Calculated properties

When an Au substitutional complexed with interstitial Cr in silicon-I (charge +1, spin 1, about C3v symmetry, nucleus: Si with 4 Si at 2.34 to 2.35 Å, 4.82 Å from the atom with the most spin, mean of 3 alike) is calculated with r2SCAN on HSE06 geometries (remark: may be spin-contaminated; the isotropic part lacks core polarization), the isotropic ²⁹Si hyperfine parameter A$_{iso}$ is -8.85 MHz and the axial component b of the ²⁹Si hyperfine tensor (A∥ = a + 2b) is 0.88 MHz.

We ran r2SCAN on HSE06 geometries on C on the Si site complexed with a substitutional vanadium impurity at the Si site in 4H-silicon carbide (space group P6$_3$mc, hexagonal) (4H polytype, charge -1, spin 1, on the quasi-cubic site of Si and the quasi-cubic site of Si, about C1 symmetry, nucleus: Si with 4 C at 1.85 to 1.91 Å, 3.17 Å from the atom with the most spin) (remark: the isotropic part lacks core polarization) and found that its isotropic ²⁹Si hyperfine parameter A$_{iso}$ is -17.1 MHz and its axial component b of the ²⁹Si hyperfine tensor (A∥ = a + 2b) is -0.80 MHz.